EAM (force field) run on PtAg3 (space group C2/m, no. 12) finished: min. optical phonon freq. at Γ (imag. as negative) = 71.43 1/cm
PBEsol run on Cs2PdTe2 (space group Immm) finished: min. optical phonon freq. at Γ (imag. as negative) = 36.53 1/cm
PET-OMat-S+D3(BJ) (machine-learned potential) run on AgZnPS4 (space group I-4, no. 82) finished: min. optical phonon freq. at Γ (imag. as negative) = 53.77 1/cm
PBEsol run on ordered In0.4Al0.6As (space group Cm, no. 8) finished: min. optical phonon freq. at Γ (imag. as negative) = 48.85 1/cm